{"formula": "CoCp(CO)2 adsorbed on Ru(0001), with a full layer of H in fcc hollows", "case": "non-dissociative adsorption, θ = 0.99 nm⁻²", "xc": "r2SCAN+rVV10", "Bader charge on the adsorbate (net, positive for electron loss) [e]": 0.02, "ΔΦ_ads [eV]": -0.69}
{"formula": "NH2NH adsorbate on the Mo(110) slab with a pre-existing adlayer of 1.7 Cp rings/nm²", "case": "slab cell with a surface area of 1.75 nm²", "xc": "rev-vdW-DF2", "Bader charge on the adsorbate (net) [e]": -0.53, "work-function difference between the surface with and without the adsorbate [eV]": -0.31, "highest adsorbate normal-mode frequency (harmonic approximation) [cm⁻¹]": 3330}